Crystal  Symmetry  Method  Result
C<sub>8</sub>H<sub>9</sub>F<sub>2</sub>N<sub>3</sub>O<sub>4</sub>  P2<sub>1</sub>, #4  r²SCAN+rVV10  electron effective mass along the b axis 15 mₑ
MgCo<sub>4</sub>Ga<sub>11</sub>  P2/m, #10  r2SCAN meta-GGA  V<sub>zz</sub>(Mg) -3.98 ×10²¹ V/m²; asymmetry parameter η of the Mg EFG tensor 0.02; Mg quadrupolar coupling magnitude 19.1 MHz; highest Mg NQR frequency 5.74 MHz
CaLa<sub>5</sub>Se<sub>8</sub>  I-4, #82  r²SCAN+rVV10  modulus of elasticity in shear 32.0 GPa; Young's modulus (Y) 82.7 GPa; Poisson's ratio σ 0.29; crystallographic density D<sub>x</sub> 6.15 g/cc; bulk modulus (K) 66.4 GPa; universal anisotropy index A^U 0.19
MnTl2SiPo4  I-42m  r²SCAN+rVV10 shifted to the HSE06 gap  refractive index perpendicular to the c axis at 589 nm 4.37; n<sub>c</sub>(589 nm) 4.75
Pt<sub>2</sub>HfSn  Cmcm, #63  r2SCAN meta-GGA  ⟨ε<sub>2</sub>^inter⟩ (800–2500 nm) 26
YIr<sub>2</sub>P  I4<sub>1</sub>/amd, #141  r2SCAN meta-GGA  computed band gap E<sub>g</sub> 0.0 eV
SrHgCd  P-6m2  r2SCAN meta-GGA  Re(ε) at 633 nm -12; ε″(633 nm) 11
Sr<sub>2</sub>Ag<sub>6</sub>In  P-3m1, #164  r2SCAN meta-GGA  volume per atom 23 A^3/atom
MgPd<sub>5</sub>  Cmmm, #65  r2SCAN meta-GGA  modulus of elasticity in shear 51.3 GPa; Young's modulus (Y) 139 GPa; Poisson's ratio σ 0.35; crystallographic density D<sub>x</sub> 10.2 g/cc; bulk modulus (K) 157 GPa; universal anisotropy index A^U 1.5
Ba<sub>3</sub>Fe<sub>2</sub>NbO<sub>9</sub>  P-3m1, #164  r²SCAN+U  ⟨V<sub>Bader</sub>⟩(Ba) 20.5 Å3; ⟨V<sub>Bader</sub>⟩(Fe) 7.4 Å3; ⟨V<sub>Bader</sub>⟩(Nb) 8.8 Å3; ⟨V<sub>Bader</sub>⟩(O) 12.3 Å3
V<sub>8</sub>Ru  I4/mmm, #139  r2SCAN meta-GGA  Re(ε) at 633 nm 2.3; ε″(633 nm) 32
LiNiBr<sub>4</sub>  P2<sub>1</sub>/c, #14  HSE06 hybrid DFT  computed band gap E<sub>g</sub> 0.6 eV
La2Au2Al3  C2/m  r2SCAN meta-GGA  interband ε<sub>2</sub> at 3 eV 9.9; interband ε<sub>2</sub> at 5 eV 8.8
Ti<sub>2</sub>CuGa  P4/mmm, #123  r2SCAN meta-GGA  interband ε<sub>2</sub> at 3 eV 11; interband ε<sub>2</sub> at 5 eV 9.4
iridium monoboride (IrB)  P6<sub>3</sub>/mmc, #194  r2SCAN meta-GGA  average QTAIM charge of Ir -0.19 e; average QTAIM charge of B 0.19 e
Li<sub>4</sub>InTcO<sub>6</sub>  C2, #5  r2SCAN meta-GGA  effective mass of electrons at an angle of 3° to the normal of the (100) plane 3.6 mₑ; electron effective mass along the b axis 5.9 mₑ; electron effective mass along a direction 3° from [001] 9.2 mₑ
CsNa<sub>2</sub>SbCl<sub>6</sub>  R3, #146  r²SCAN+rVV10  energy separation ΔE to the next valence band 0.89 eV
Sn5TeSe5  C2/m  r²SCAN+rVV10  reflectivity for light of wavelength 450 nm 57 %; reflectivity for light of wavelength 550 nm 58 %; reflectivity for light of wavelength 633 nm 52 %; reflectivity for light of wavelength 650 nm 51 %
Ca<sub>3</sub>Bi<sub>2</sub>O<sub>7</sub>  Cmc2<sub>1</sub>, #36  r2SCAN meta-GGA  3d-projected local density of states at the Fermi level per eV per calcium atom 0.022; 6s-projected local density of states at the Fermi level per eV per bismuth atom 0.32; 6p-projected local density of states at the Fermi level per eV per bismuth atom 0.047; 2p-projected local density of states at the Fermi level per eV per oxygen atom 0.22
Cs<sub>2</sub>HgTe<sub>2</sub>  I4/mmm, #139  r²SCAN+rVV10  conduction-band effective mass parallel to the ab plane 0.91 mₑ; effective mass of electrons along the crystallographic c axis 0.21 mₑ
SrCa<sub>6</sub>Mg<sub>5</sub>  Cmmm, #65  r2SCAN meta-GGA  minimum Ca–Mg interatomic distance 3.36 angstrom; minimum Sr–Ca interatomic distance 3.67 angstrom
Ba6RhAg2Au  P21/c  r2SCAN meta-GGA  electron occupation of the 5d subshell per gold atom 9.8; occupied Au 5d band center relative to the Fermi level -4.79 eV
TiNb<sub>5</sub>C<sub>5</sub>  C2/m, #12  r2SCAN meta-GGA  reflectivity for light of wavelength 450 nm 47 %; reflectivity for light of wavelength 550 nm 52 %; reflectivity for light of wavelength 633 nm 52 %; reflectivity for light of wavelength 650 nm 52 %
SnAs<sub>2</sub>Te<sub>4</sub>  Cmcm, #63  r²SCAN+rVV10  interband ε<sub>2</sub> at 0.5 eV 37; interband ε<sub>2</sub> at 0.75 eV 63; interband ε<sub>2</sub> at 1 eV 57; interband ε<sub>2</sub> at 1.25 eV 66; interband ε<sub>2</sub> at 1.5 eV 55; interband ε<sub>2</sub> at 2 eV 39